Q: What does r²SCAN give for Pt$_4$Si (I4$_1$/amd, No. 141)?
A: The E$_f$ is -0.5 eV atom⁻¹.

Q: What does r²SCAN give for Ag2GaBO4 (I-4)?
A: The E$_f$ is -1.5 eV atom⁻¹.

Q: What does r2SCAN+rVV10 give for Sr2NiBON (P4/nmm)?
A: The E$_f$ is -1.6 eV atom⁻¹.

Q: What does r²SCAN give for CdSe$_3$I$_2$ (P$\bar{1}$, No. 2)?
A: The E$_f$ is -0.3 eV atom⁻¹.

Task: estimate the r²SCAN result for Sr$_6$Mg$_{13}$Sb$_{13}$ (P$\bar{3}$, No. 147).
Answer: E$_f$ -0.9 eV atom⁻¹

Task: estimate the r²SCAN result for LaY$_3$Hf$_2$Ta$_2$N$_{10}$ (Amm2, No. 38).
Answer: E$_f$ -1.7 eV atom⁻¹

Q: What does r2SCAN+rVV10 give for ZnGa$_2$SnN$_4$ (Pmn2$_1$, No. 31)?
A: The E$_f$ is -0.4 eV atom⁻¹.

Task: estimate the r²SCAN result for Ba$_2$SnB$_6$O$_6$S$_6$ (R$\bar{3}$, No. 148).
Answer: E$_f$ -1.8 eV atom⁻¹

Task: estimate the DFT-LDA result for AlTaO$_4$ (aluminum tantalate) (I4$_1$md, No. 109).
Answer: E$_f$ -3.3 eV atom⁻¹

Q: What does r²SCAN give for inverse spinel Cd2SnO4 (Imma)?
A: The E$_f$ is -1.5 eV atom⁻¹.

Q: What does r²SCAN give for Tl2Ge4O9 (P63/m)?
A: The E$_f$ is -1.6 eV atom⁻¹.

Task: estimate the r²SCAN result for KNb4Si8N16 (P-6m2).
Answer: E$_f$ -1.2 eV atom⁻¹